Calculated properties

Formula	System	Functional	Remark	Shortest edge of the pseudocubic cell [Å]	Middle edge of the pseudocubic cell [Å]	Longest edge of the pseudocubic cell [Å]
t-phase ZrO2 (space group P42/nmc) with 6.25 cation% Ga and 6.25 cation% Nb	0 GPa, Zr28Ga2Nb2O64 quasirandom supercell, single configuration	r²SCAN+rVV10	not checked against measurements	5.059	5.064	5.228
P21/c monoclinic phase of Hf0.5Zr0.5O2 with Gd dopants at 6.25% of cation sites and charge-neutralizing O vacancies at 1.56% of sites	coherent with the (111) plane of the polar phase at +2% biaxial strain, in its own most stable orientation, one SQS supercell (Hf15Zr15Gd2O63)	r²SCAN+rVV10	not checked against measurements	4.991	5.141	5.330
t-phase HfO2 (P42/nmc) with 12.5 cation % Al filled layer by layer into adjacent cation planes stacked along [010] of the polar phase and compensating vacancies at 3.12% of the O positions	Hf28Al4O62 supercell, cell shape and volume relaxed to zero stress	r²SCAN+rVV10	not checked against measurements	5.003	5.045	5.107
polar orthorhombic (Pca21) HfO2	clamped to the polar phase's (101) plane at -3% biaxial strain, in its own lowest orientation	DFT (PBEsol)	not checked against measurements	4.867	5.035	5.230
tetragonal (P42/nmc) Hf0.5Zr0.5O2 with Si on 6.25% of the cation sites	stress-free, one quasi-random Hf15Zr15Si2O64 cell	DFT-LDA	not checked against measurements; the tetragonal cell is distorted, and is tetragonal only on average	4.998	5.012	5.123
nonpolar orthorhombic Pbcn polymorph of Hf0.5Zr0.5O2 at an Ti cation fraction of 6.25%	coherent with the (001) plane of the polar phase at -3% biaxial strain, in its own most stable orientation, one SQS supercell (Hf15Zr15Ti2O64)	DFT (PBEsol)	not checked against measurements	4.864	5.077	5.764
Be-substituted Pbca ZrO2 (antipolar orthorhombic), Be/(all cations) = 6.25%, compensating O vacancy site fraction = 3.12%	0 GPa, Zr30Be2O62 quasirandom supercell, single configuration	r2SCAN meta-GGA	not checked against measurements	5.064	5.116	5.236
antipolar orthorhombic (Pbca) HfO2 with Ca on 3.12% of the cation sites and compensating vacancies on 1.56% of the O sites	clamped to the polar phase's (001) plane at +1% biaxial strain, in its own lowest orientation, one quasi-random Hf31CaO63 cell	r²SCAN+rVV10	not checked against measurements	4.968	5.071	5.288
non-polar orthorhombic (Pbcn) HfO2 with uncompensated vacancies on 1.56% of the O sites	in-plane lattice fixed to that of the (001)-oriented polar phase under -2% biaxial strain, own lowest-energy orientation, Hf32O63 supercell	r²SCAN+rVV10	not checked against measurements	4.916	5.125	5.709
polar orthorhombic (Pca21) ZrO2 with Ce on 6.25% of the cation sites	coherent with the (001) plane of the polar phase at 0% biaxial strain, in its own most stable orientation, one SQS supercell (Zr30Ce2O64)	DFT (PBEsol)	not checked against measurements	5.077	5.098	5.274
Y-doped polar orthorhombic Hf0.5Zr0.5O2 (Pca2₁) with Y on 6.25% of cation sites and charge-compensating vacancies on 1.56% of O sites	coherent with the (111) plane of the polar phase at -3% biaxial strain, in its own most stable orientation, one SQS supercell (Hf15Zr15Y2O63)	DFT (PBEsol)	not checked against measurements	5.014	5.048	5.180
monoclinic (P21/c) Hf0.5Zr0.5O2 with Ti on 9.38% of the cation sites	stress-free, one quasi-random Zr15Hf14Ti3O64 cell	DFT-LDA	not checked against measurements	5.038	5.135	5.210
tetragonal (P42/nmc) Hf0.5Zr0.5O2 with La on 6.25% of the cation sites and compensating vacancies on 1.56% of the O sites	clamped to the polar phase's (001) plane at -1% biaxial strain, in its own lowest orientation, one quasi-random Hf15Zr15La2O63 cell	r²SCAN+rVV10	not checked against measurements; the tetragonal cell is distorted, and is tetragonal only on average	5.015	5.131	5.228
P21/c monoclinic phase of ZrO2 with Co dopants at 9.38% of cation sites and charge-neutralizing O vacancies at 4.69% of sites	0 GPa, Zr29Co3O61 quasirandom supercell, single configuration	DFT-LDA	not checked against measurements	5.092	5.110	5.251
t-phase Hf0.5Zr0.5O2 (space group P42/nmc) with 12.5 cation% La and 12.5 cation% Ta	0 GPa, Hf12Zr12La4Ta4O64 quasirandom supercell, single configuration	r2SCAN meta-GGA	not checked against measurements; the tetragonal cell is distorted, and is tetragonal only on average	5.154	5.171	5.305
antipolar o-HfO2 (Pbca) with 6.25% of cation sites occupied by Y and 6.25% by Ta	0 GPa, Hf28Y2Ta2O64 quasirandom supercell, single configuration	r²SCAN+rVV10	not checked against measurements	5.004	5.059	5.225